First-principles data

| crystal | space group | theory | remark | result |
|---|---|---|---|---|
| half-Heusler GaPtTa | - | r²SCAN | signs depend on the cell's orientation | piezoelectric stress coefficient e14 0.26 C/m² |
| half-Heusler RhHfSb | No. 216 | r²SCAN | signs depend on the cell's orientation | piezoelectric stress coefficient e14 -0.23 C/m² |
| Ca2LaSbO6 | Pc | r²SCAN | signs depend on the cell's orientation | piezoelectric stress coefficient e31 -0.21 C/m²; piezoelectric stress coefficient e32 0.22 C/m²; piezoelectric stress coefficient e33 0.05 C/m²; piezoelectric stress coefficient e35 0.25 C/m² |
| Zn4B6O12Se | No. 217 | r²SCAN | signs depend on the cell's orientation | piezoelectric stress coefficient e14 -0.04 C/m² |
| ZrRhBi | F-43m | r²SCAN | signs depend on the cell's orientation | piezoelectric stress coefficient e14 -0.58 C/m² |
| TeSe | No. 1 | r2SCAN+rVV10 and r2SCAN | signs depend on the cell's orientation | piezoelectric stress coefficient e31 0.13 C/m²; piezoelectric stress coefficient e32 -0.15 C/m²; piezoelectric stress coefficient e33 0.00 C/m²; piezoelectric stress coefficient e34 0.20 C/m²; piezoelectric stress coefficient e35 -0.23 C/m²; piezoelectric stress coefficient e36 -0.18 C/m² |
| AlCdCuTe3 | No. 8 | r2SCAN+rVV10 and r2SCAN | signs depend on the cell's orientation | piezoelectric stress coefficient e11 0.10 C/m²; piezoelectric stress coefficient e12 -0.04 C/m²; piezoelectric stress coefficient e13 -0.01 C/m²; piezoelectric stress coefficient e15 -0.02 C/m²; piezoelectric stress coefficient e24 0.01 C/m²; piezoelectric stress coefficient e26 -0.03 C/m² |
| SrCaV2O6 | Pmc21 | PBEsol+U | signs depend on the cell's orientation | piezoelectric stress coefficient e15 -0.10 C/m²; piezoelectric stress coefficient e24 -0.55 C/m²; piezoelectric stress coefficient e31 0.39 C/m²; piezoelectric stress coefficient e32 0.24 C/m²; piezoelectric stress coefficient e33 1.25 C/m² |
| Bi4Pd4Zr3 | No. 121 | r²SCAN | signs depend on the cell's orientation | piezoelectric stress coefficient e14 -0.01 C/m²; piezoelectric stress coefficient e36 -0.02 C/m² |
| TeOF2 | No. 4 | r2SCAN+rVV10 and r2SCAN | signs depend on the cell's orientation | piezoelectric stress coefficient e34 0.22 C/m²; piezoelectric stress coefficient e36 -0.06 C/m² |
| ordered BaGe2.5Si1.5O9 | No. 174 | r²SCAN | signs depend on the cell's orientation | piezoelectric stress coefficient e11 0.06 C/m²; piezoelectric stress coefficient e22 0.01 C/m² |
| Hg2CdS3 | Cmc21 | r2SCAN+rVV10 and r2SCAN | signs depend on the cell's orientation | piezoelectric stress coefficient e15 0.32 C/m²; piezoelectric stress coefficient e24 0.31 C/m²; piezoelectric stress coefficient e31 0.42 C/m²; piezoelectric stress coefficient e32 0.43 C/m²; piezoelectric stress coefficient e33 -0.67 C/m² |